{"compound": "dissociation step Mo(NH)(PF3)4(ad) → Mo(PF3)4(ad) + NH(ad) on β-Mo2N(001) with mixed Mo/N termination", "method": "harmonic transition-state theory on rev-vdW-DF2", "remark": "this method missed its lab check on barriers; a bond is so stretched that an adsorbate may be little more than its pieces; further bonds break past the saddle", "log10 of the forward rate constant in s⁻¹ (200 °C)": 8.7, "log10 of the forward rate constant in s⁻¹ (300 °C)": 9.5, "log10 of the forward rate constant in s⁻¹ (400 °C)": 10.1}
{"compound": "initially bare GaN(10-10), after replacing 2 N by 3 O at 2.0 places per nm²", "system": "reaction 2 N(surface) + 3 H2O(g) → 3 O(surface) + 2 NH3(g), 0.99 nm² cell", "method": "RPBE//r2SCAN+rVV10", "remark": "not checked against measurements", "mean reaction energy (from zero up to this coverage) [eV]": -2.80, "mean reaction energy (from 1.0 per nm² up to this coverage) [eV]": -2.91}
{"compound": "bixbyite In2O3", "space_group": "Ia-3, #206", "system": "Se substitutional on O, charge +1, spin 1/2, about C1 symmetry, nucleus: In with 6 O at 2.12 to 2.25 Å, 3.51 Å from the atom with the most spin", "method": "PBEsol on HSE06 geometries", "remark": "this charge is never the stable one; the isotropic part lacks core polarization", "isotropic ¹¹⁵In hyperfine coupling a [MHz]": -46.0, "axial ¹¹⁵In hyperfine coupling b (A∥ = a + 2b) [MHz]": -0.97}
{"compound": "Sc-doped m-Hf0.5Zr0.5O2 (P21/c), 12.5 cat% Sc, with 3.12% compensating O vacancies", "system": "coherent with the (111) plane of the polar phase at +2% biaxial strain, in its own most stable orientation, one SQS supercell (Hf14Zr14Sc4O62)", "method": "r2SCAN+rVV10", "remark": "not checked against measurements; the polar phase is strongly distorted", "energy relative to the polar Pca21 film [meV per formula unit]": 9.1}
{"compound": "gas-phase formation of AlBrCl2 and HCl from AlCl3 and HBr by protonolysis", "method": "CCSD(T)//ωB97X-D3(BJ)", "remark": "the same calculation in ωB97M-V missed its lab check on activation energies; the saddle lies below the separated products; its basis overbinds saddles with such heavy atoms, so the barrier is probably too low", "activation enthalpy at 298 K (from separated reactants, singlet path) [kJ/mol]": -7.2}
{"compound": "clean Nb(110)", "system": "ordered monolayer of the thiol C18H38S (R-SH → RS* + ½ H2, R = octadecyl), coverage 5.21 molecules nm⁻², 2 per surface cell", "method": "r2SCAN+rVV10 on rev-vdW-DF2 geometries", "remark": "not checked against measurements", "reaction energy per molecule (from the uncoated surface and the gas, negative if favourable) [eV]": -4.25, "work function of the uncoated surface [eV]": 4.67}
{"compound": "gaseous Rh(PMe3)", "system": "name: (trimethylphosphine)rhodium", "method": "binary-encounter-Bethe (BEB) theory on G0W0 levels//ωB97X-D3(BJ)", "remark": "not checked against measurements", "total electron-impact ionization cross section at 50 eV [Å²]": 22.9, "total electron-impact ionization cross section at 70 eV [Å²]": 23.5, "total electron-impact ionization cross section at 100 eV [Å²]": 22.4, "total electron-impact ionization cross section at 200 eV [Å²]": 17.4, "total electron-impact ionization cross section at 500 eV [Å²]": 10.1, "total electron-impact ionization cross section at 1000 eV [Å²]": 6.08}
{"compound": "amorphous InGaZnO4 with a surface OH concentration of 6.9 per nm²", "system": "reaction O-SnBr3* + H2O → O-SnBr2(OH)* + HBr (co-reactant's ligand exchange; following O-H* + SnBr4 → O-SnBr3* + HBr; the grafted Sn is bonded to three O of the surface), surface supercell of 1.16 nm²", "method": "transition-state theory on rev-vdW-DF2//r2SCAN+rVV10", "remark": "r2SCAN+rVV10 missed its lab check on barriers; a lower path may exist; one patch of a glass that a learned potential made; other bonds change too; the barrier may be largely the molecule's release from another site; the products lie above the transition state; the saddle may be that of another motion", "log10 of the rate constant of crossing the barrier in s⁻¹ (from the adsorbed state, 400 °C)": 3.7}
{"compound": "Ru(chd)(CO)3 adsorbed on Al/Ru-terminated RuAl(110)", "system": "chd: 1,3-cyclohexadiene", "method": "RPBE//rev-vdW-DF2", "remark": "the same calculation in rev-vdW-DF2 missed its lab check on binding energies", "harmonic free energy of adsorption at 10 Pa (200 °C) [eV]": 0.26, "harmonic free energy of adsorption at 10 Pa (300 °C) [eV]": 0.59, "harmonic free energy of adsorption at 10 Pa (400 °C) [eV]": 0.93}
{"compound": "wurtzite AlN", "space_group": "P63mc", "system": "Sc on Al's site next to interstitial H, charge 0, spin 1/2, about Cs symmetry, nucleus: N with 3 Al at 1.86 to 1.87 Å and 1 Sc at 2.05 Å, 2.44 Å from the atom with the most spin, mean of 2 alike", "method": "HSE06", "remark": "this charge is never the stable one", "principal ¹⁴N hyperfine value (smallest in size) [MHz]": 1.67, "principal ¹⁴N hyperfine value (middle in size) [MHz]": 1.69, "principal ¹⁴N hyperfine value (largest in size) [MHz]": 8.53, "core-polarization part of the isotropic ¹⁴N hyperfine coupling [MHz]": -1.99}
{"compound": "surface-fluorinated monoclinic HfO2(001) bearing 7.6 bridging fluorine atoms per square nanometer", "system": "C atom (bonded to O and 2 C) of intact adsorbed hexafluoroacetylacetone (enol), coverage 0.95 × 10¹⁴ cm⁻²", "method": "r2SCAN+rVV10", "remark": "one of several forms of this termination; the surface is metastable, as it has a lower form; at best metastable, as a reacted form is lower", "bond length C-O [Å]": 1.32, "shortest bond length C-C [Å]": 1.34, "longest bond length C-C [Å]": 1.52, "height above the adsorbate-free surface's top heavy atom [Å]": 1.7}
{"compound": "LaF3(0001)", "system": "ligand transfer F* + SiF2Cl2 → Cl* + SiF3Cl, which hands Cl to a top La atom (originally bonded to 9 F), 1.33 nm² cell", "method": "RPBE//r2SCAN+rVV10", "remark": "not checked against measurements; other bonds change too", "reaction energy (from the separated reactants to the separated products) [eV]": -0.41, "reaction energy (from the separated reactants to the adsorbed products, before desorption) [eV]": -0.14, "desorption energy of the gaseous product [eV]": -0.28}
{"compound": "NiAl", "space_group": "Pm-3m", "system": "dissolved Cd, rich limits set by the pure elements or spontaneous vacancies, ignoring other compounds", "method": "PBEsol on r2SCAN geometries", "remark": "the same calculation in r2SCAN missed its lab check; this route is in doubt", "equilibrium activation energy of diffusion by Ni vacancies, from its most stable site (Ni-rich) [eV]": 5.92, "equilibrium activation energy of diffusion by Al vacancies, from its most stable site (Ni-rich) [eV]": 2.77, "equilibrium activation energy of diffusion by Ni vacancies, from its most stable site (Al-rich) [eV]": 2.56, "equilibrium activation energy of diffusion by Al vacancies, from its most stable site (Al-rich) [eV]": 3.88}
{"compound": "hexagonal MoP", "space_group": "P-6m2, #187", "system": "vacancy-mediated migration of Y, at a Mo lattice site with a paired Mo vacancy, rich limits bounded by the pure elements or by spontaneously forming vacancies, no competing compounds included", "method": "RPBE on r2SCAN geometries", "remark": "the same calculation in r2SCAN missed its lab check; a structure wasn't relaxed in its final electronic state; diffusion in real samples may be far faster", "activation energy of diffusion with equilibrium vacancies (Mo-rich) [eV]": 5.65, "activation energy of diffusion with equilibrium vacancies (P-rich) [eV]": 4.40}
{"compound": "Ta(CH3)3Cl2* dissociation into Ta(CH3)3Cl* and Cl* on Al-terminated Al3Ta(110) with 17.9 preadsorbed Ta atoms per nm²", "system": "A = 1.4 nm²", "method": "rev-vdW-DF2", "remark": "this method missed its lab check on clean surfaces' barriers; it may split as it lands", "activation barrier from the adsorbed reactant [eV]": 0.22}
{"compound": "amorphous In-Zn-O with In:Zn = 1:1", "system": "O atom (neighbours Zn at 1.93 Å (which has 4 O), In at 2.16 Å (6 O), In at 2.21 Å (5 O), In at 2.23 Å (5 O); 2.73 Å from the defect) at an O vacancy holding one H (charge +1; as H on metal; the missing O was bonded to 2 In and 2 Zn; nearest metals Zn at 1.9 Å, In at 2.1 Å, Zn at 2.6 Å, In at 3.0 Å and In at 3.6 Å)", "method": "LAK ΔSCF on r2SCAN geometries", "remark": "not checked against measurements; a learned potential made the glass; without the cell's charged background, about 0.2 eV higher per unit of positive charge", "core-level O 1s binding-energy shift (relative to its element's mean in the defect-free film) [eV]": 0.39}
{"compound": "gaseous InMe2", "system": "name: dimethylindium", "method": "binary-encounter-Bethe (BEB) theory on G0W0 levels//ωB97X-D3(BJ)", "remark": "not checked against measurements", "total electron-impact ionization cross section at 8 eV [Å²]": 0.206, "total electron-impact ionization cross section at 10 eV [Å²]": 0.711, "total electron-impact ionization cross section at 12 eV [Å²]": 1.35, "total electron-impact ionization cross section at 15 eV [Å²]": 2.70, "total electron-impact ionization cross section at 20 eV [Å²]": 5.24, "total electron-impact ionization cross section at 30 eV [Å²]": 8.62}
{"compound": "an O vacancy with added N near the interface of orthorhombic HfO2(100) on amorphous SiO2", "system": "0.7 Å into the orthorhombic HfO2 from interface 1", "method": "TASK", "remark": "one site in one model; the same calculation in HSE06 missed its lab check", "transition level above valence band of orthorhombic HfO2 (+2/+1) [eV]": 1.75, "transition level above valence band of orthorhombic HfO2 (+1/0) [eV]": 1.74, "transition level above valence band of orthorhombic HfO2 (0/-1) [eV]": 2.22}
{"compound": "amorphous In-Ga-O with In:Ga = 1:1", "system": "In atom (bonded to 5 O at 2.02 to 2.27 Å), undefected host, quenched structure no. 6", "method": "HSE06 on r2SCAN geometries", "remark": "such values missed their lab check, which had only other elements; a learned potential made the glass", "quadrupole coupling C_Q of ¹¹⁵In [MHz]": 287}
{"compound": "rock-salt MgO with 1 Sc and 1 Li on Mg sites in a 16-formula-unit supercell", "system": "lowest-energy configuration located, stress-free, space-group symmetry I4/mmm, apc ≤ bpc ≤ cpc, clamped single domain at 0 K", "method": "LDA", "remark": "the same calculation in r2SCAN+rVV10 missed its lab check; r2SCAN+rVV10 misses the rise in permittivity seen in real (Be,Mg)O films", "mean static permittivity": 10.7, "static permittivity along a": 10.6, "static permittivity along b": 10.6, "static permittivity along c": 10.8}
{"compound": "WCl5 on the rutile TiO2 (110) surface, bare", "system": "coverage 0.87 per nm², reacted: split into WCl3 (on O and Ti) and 2 × Cl (on Ti), 2 W-Cl bonds opened", "method": "r2SCAN+rVV10", "remark": "not checked against measurements; depends on the slab's thickness; other products may be lower", "reactive adsorption energy from the gas (negative if exothermic) [eV]": -3.26}
{"compound": "α-cristobalite SiO2(101) with 4.9 Q3 silanols (single Si-OH) per nm²", "system": "reaction O-Mn(EtCp)* + H2O + H2O → O-Mn(OH)* + EtCpH + H2O (co-reactant's ligand exchange; following O-H* + Mn(EtCp)2 → O-Mn(EtCp)* + EtCpH; the grafted Mn is bonded to one O and one OH of the surface), surface supercell of 1.63 nm²", "method": "transition-state theory on ωB97M-V//r2SCAN+rVV10", "remark": "r2SCAN+rVV10 missed its lab check on barriers; the products lie above the transition state", "log10 of the rate constant of crossing the barrier in s⁻¹ (from the adsorbed state, 100 °C)": -4.1, "log10 of the rate constant of crossing the barrier in s⁻¹ (from the adsorbed state, 200 °C)": -0.7, "log10 of the rate constant of crossing the barrier in s⁻¹ (from the adsorbed state, 300 °C)": 1.5, "log10 of the rate constant of crossing the barrier in s⁻¹ (from the adsorbed state, 400 °C)": 3.1}
{"compound": "t-Hf0.5Zr0.5O2 (101) slab in vacuum (P42/nmc, 6 cation layers)", "system": "orientation referred to a 3.6 × 3.6 × 5.2 Å cell, alternate Hf and Zr planes, clean slab, 2 Ga replacing Hf and 1 O vacancy per 45 Å² lateral cell, dopants at the surface cation layer", "method": "r2SCAN+rVV10", "remark": "not checked against measurements; the doped film is only metastable", "mean change on doping in the bond vectors of cation layer 1 (counted from the face near the dopants) [Å]": 0.74, "mean change on doping in the bond vectors of cation layer 2 (counted from the face near the dopants) [Å]": 0.29, "mean change on doping in the bond vectors of cation layer 3 (counted from the face near the dopants) [Å]": 0.11, "mean change on doping in the bond vectors of cation layer 4 (counted from the face near the dopants) [Å]": 0.04, "mean change on doping in the bond vectors of cation layer 5 (counted from the face near the dopants) [Å]": 0.02, "mean change on doping in the bond vectors of cation layer 6 (counted from the face near the dopants) [Å]": 0.01}
{"compound": "amorphous multicomponent oxide with In, Ga and Zn cations in a mole ratio of 10:1:1", "system": "O atom (bonded to 3 In; 2.85 Å from the defect) at an O vacancy (charge +2; the missing O was bonded to 3 In and 1 Ga; nearest metals Ga at 2.0 Å, In at 2.3 Å, In at 2.4 Å, In at 2.9 Å and In at 3.5 Å)", "method": "r2SCAN", "remark": "not checked against measurements; a learned potential made the glass; includes a lasting rearrangement of the glass; without the cell's charged background, about 0.2 eV higher per unit of positive charge; with the core hole its sign may differ", "initial-state O 1s binding-energy shift (relative to its element's mean in the defect-free film) [eV]": 0.10, "initial-state O 1s binding-energy shift (relative to the same atom without the defect) [eV]": 0.39}